Computed values

At the HSE06 level, the B(Si)–C(Si) complex in 4H-silicon carbide (4H polytype, charge 0, spin 1/2, on the quasi-cubic site of Si and the quasi-cubic site of Si, about C1 symmetry, nucleus: C with 1 C at 1.57 Å and 2 Si at 1.90 to 1.92 Å, with the most spin) shows a smallest-magnitude principal value of the ¹³C hyperfine tensor of 33.2 MHz, a ¹³C hyperfine tensor eigenvalue with the second-largest absolute value of 34.8 MHz, an A(¹³C) principal value (largest in magnitude) of 217 MHz and a core-polarization correction to the ¹³C Fermi-contact hyperfine coupling of -71.2 MHz. According to HISS, defect complex of N_O and F near the interface of amorphous SiO₂ on amorphous InGaZnO₄ (distance from interface 1 into the amorphous InGaZnO₄: 3.0 Å) (remark: one site in one model; includes a wider rearrangement of the stack; an unsure charge correction; its depth differs with its charge; not checked against measurements) has an Eb(F) at EF = midgap of a-InGaZnO₄ (vs. free F atom, Eb > 0 means bound) of 2.96 eV. According to r²SCAN, chlorine interstitial in low-density a-InGaZnO₄ with a density of 4.75 g cm⁻³ (where the charge -1 state is a chloride ion with Cl bound to one Zn at 2.36 Å and one In at 2.50 Å, Fermi energy at the conduction band edge, relative to half a Cl₂ molecule) (remark: a learned potential made the glass; not checked against measurements; one site in one model) has a defect formation energy E^f[X^q] for q = -1 of -2.50 eV. At the r²SCAN level, an O atom (bonded to 2 In and 2 Zn; 3.93 Å from the defect) at interstitial H (charge +1; as a hydroxyl; nearest metals Zn at 2.2 Å, In at 2.6 Å, In at 2.7 Å, In at 2.7 Å and In at 2.9 Å) in amorphous indium zinc oxide with an atomic In:Zn ratio of 1:1 (remark: not checked against measurements; a learned potential made the glass; without the cell's charged background, about 0.2 eV higher per unit of positive charge; with the core hole its sign may differ) shows an O 1s BE shift (initial state only) vs. mean O BE of the defect-free film of 0.39 eV and an initial-state chemical shift of the O 1s XPS binding energy from the same atom's defect-free value of 0.17 eV. At the RPBE//r2SCAN+rVV10 level, the reaction GaCH3* → Ga* + CH3* (decomposition of an adsorbed fragment; the group's CH3 moves to a surface Ge atom that is three or more bonds from its site) bridging neighbouring atoms of two dimers in one row (Ge and Ge) on clean Ge(001)-(2×1) apart from the reaction site (2.56 nm² surface cell) (remark: r2SCAN+rVV10 missed its lab check on barriers) shows a reaction barrier of 0.77 eV and a reverse barrier of 1.08 eV. According to HSE06, the Al(Hf)–Cuᵢ complex in monoclinic hafnia (charge +3, spin 1/2, about C1 symmetry, nucleus: O with 3 Hf at 2.14 to 2.20 Å, with the most spin) has an isotropic part of the ¹⁷O hyperfine tensor of -50.1 MHz, a uniaxial hyperfine constant b of the oxygen-17 nucleus (A∥ = a + 2b) of -117 MHz, an e²qQ/h for ¹⁷O of -12.2 MHz, an EFG asymmetry parameter η of 0.04, a spin density integrated over the atom's Voronoi cell of 0.743 electrons and a s contribution to the site's PAW-sphere spin magnetisation of 0.012 electrons. At the PBEsol level, W diffusion in the Ru bulk (remark: the same calculation in r2SCAN missed its lab check) shows an energy of substitutional W relative to the lowest-energy W configuration there of 0.00 eV and an excess energy of the W_Ru–V_Ru defect complex over the most favorable W state there of 3.04 eV. At the LAK on r2SCAN geometries level, an In atom (bonded to 6 O; to 5 O without the defect; 2.67 Å from the defect) at an O vacancy holding two H (charge +2; as one H on metal and a hydroxyl; the missing O was bonded to 2 In and 2 Ga; nearest metals Ga at 2.0 Å, In at 2.3 Å, Ga at 2.3 Å, In at 3.0 Å and In at 3.3 Å) in amorphous indium gallium oxide with an atomic In:Ga ratio of 1:1 (remark: such values missed their lab check, which had only other elements; a learned potential made the glass) shows a ¹¹⁵In quadrupole coupling C_Q (eQV_zz/h) of -345 MHz. According to r2SCAN+rVV10, the Mo monomer on Al(111) with a quarter of the first-layer atoms replaced by Ge (remark: not checked against measurements; the adatom is metastable, as it's lower once it enters or rearranges the surface; functionals disagree on its spin; the added element's arrangement is assumed) has a surface migration energy by the hopping mechanism, easiest direction of 0.323 eV and an activation barrier for atomic exchange between the adatom and the surface layer of 0.054 eV. According to r2SCAN+rVV10, a ferroelectric o-phase (Pca21) Hf₀.₅Zr₀.₅O₂ (001) layer between two grounded N-terminated TiN (111) contacts (8 cation planes thick, ordered alloy, rock-salt TiN strained to fit the film, abrupt single-domain model, polarization counted from cubic fluorite, with 1/2 O added for each outermost cation at its top interface, polarized away from the top interface, planes counted from the interface that the polarization points away from) (remark: not checked against measurements; an electrode reconstructed) has an out-of-plane polar displacement of cations relative to anions in cation layer 7 of 0.38 angstrom. According to DD-PBE0 on HSE06 geometries, Ga on Ti's site next to a vacancy of O in rutile TiO2 (P42/mnm) (charge 0, spin 1/2, about C1 symmetry, nucleus: O with 3 Ti at 1.86 to 2.02 Å, 2.02 Å from the atom with the most spin) (remark: the defect's images may have set the spin's place) has an isotropic part of the ¹⁷O hyperfine tensor of 5.56 MHz, a uniaxial hyperfine constant b of the oxygen-17 nucleus (A∥ = a + 2b) of -2.63 MHz and a spin density integrated over the atom's Voronoi cell of 0.012 electrons. According to RPBE on r2SCAN geometries, Zr diffusion by exchange with a vacancy in Mo₃Al (Pm3̄n) (substitutional on the Mo site, paired with a Mo vacancy, chemical potentials limited by the elemental phases or spontaneous vacancy formation, competing compounds neglected) (remark: the same calculation in r2SCAN missed its lab check; an upper bound; diffusion in real samples may be far faster) has an activation energy of diffusion with equilibrium vacancies, Mo-rich of 6.13 eV and an activation energy of diffusion with equilibrium vacancies, Al-rich of 5.82 eV.